Within r²SCAN+rVV10, AlMe2Cl adsorbed on bare TiN(111), ending in Ti (coverage 1.08 per nm², reacted: split into AlCH3 (on Ti), CH3 (on Ti) and Cl (on Ti), 1 Al-C and 1 Al-Cl bonds opened) (remark: this method missed its lab check; the slab's magnetism is unchecked; the slab's magnetism is probably much exaggerated; counts from the monomer, though the vapour can be largely dimers; other products may be lower) is found to have a reactive adsorption energy from the gas (negative if exothermic) of -4.78 eV.
Within r²SCAN+rVV10//rev-vdW-DF2, SiCl3N(CH3)2 adsorbate on IrSi(011) with Si termination, indexed with axes b < a < c (remark: the same calculation in rev-vdW-DF2 missed its lab check) is found to have an adsorption energy (negative if bound) of -1.30 eV and a formation energy (against CH4(g), NH3(g), SiH4(g), HCl(g) and H2(g)) of -2.31 eV.
wurtzite AlN with 12.5% Ga and 12.5% Y on the cation sublattice (fully relaxed Al36Ga6Y6N48 supercell, one special quasi-random structure) was studied in LDA (remark: the same calculation in r2SCAN+rVV10 missed its lab check), where its electromechanical coupling kt² equals 9.8 %.
Within transition-state theory on HSE06-D3(BJ)//r²SCAN+rVV10, the reaction HfCl4 → HfCl3* + Cl* at a full inhibitor layer of aniline (bound by aniline + OH* → C6H6N* + H2O; 4.2 per nm²), less one molecule per cell, on Cu2O(100) with 5.6 bridging OH per nm² (a model of copper's native oxide) (1.43 nm² cell, gas at 10 Pa) (remark: not checked against measurements; a lower path may exist; from a constrained structure, not a true saddle; the product can fall back, so it assumes a further step that takes 1 s; the top may be a constrained point on the way into the layer; with estimated vibrations) is found to have a log10 of the net rate per site in s⁻¹, ignoring competing reactions (150 °C) of 4.1, a log10 of the net rate per site in s⁻¹, ignoring competing reactions (250 °C) of 4.1 and a log10 of the net rate per site in s⁻¹, ignoring competing reactions (350 °C) of 3.5.
A Zn atom (bonded to 4 O at 1.88 to 2.18 Å) in amorphous InGaZnO4 of low density (4.75 g/cm³) (defect-free, quenched sample 8) was studied in r²SCAN with semicore states (remark: such values missed their lab check; a learned potential made the glass), where its quadrupole coupling C_Q of ⁶⁷Zn equals 44.5 MHz.
the gas-phase reaction B(iBu)Cl2 → BHCl2 + Me2C=CH2 was studied in transition-state theory on r²SCAN-D4//PBE0-D3(BJ) (remark: not checked against measurements), where its log10 of the high-pressure rate constant in s⁻¹ (200 °C) equals -2.0, its log10 of the high-pressure rate constant in s⁻¹ (300 °C) equals 0.6 and its log10 of the high-pressure rate constant in s⁻¹ (400 °C) equals 2.4.
Within harmonic transition-state theory on rev-vdW-DF2, the reaction Co(CO)3* → Co(CO)2* + CO* on Al/Co-terminated CoAl(110) (remark: this method missed its lab check on barriers; an earlier saddle may be higher) is found to have a log10 of the forward rate constant in s⁻¹ (200 °C) of 9.4, a log10 of the forward rate constant in s⁻¹ (300 °C) of 10.1, a log10 of the forward rate constant in s⁻¹ (400 °C) of 10.5 and a log10 of the backward rate constant in s⁻¹ (300 °C, per site at unit coverages) of 4.3.
MoO2Cl2 adsorbed on a full inhibitor layer of C6H6 (bound by C6H6 → C6H5* + ½ H2; 2.6 per nm²), less one molecule per cell, on bare Mo(110) (1.54 nm² cell) was studied in r²SCAN+rVV10 (remark: not checked against measurements), where its molecular adsorption energy (negative if bound) equals -5.61 eV.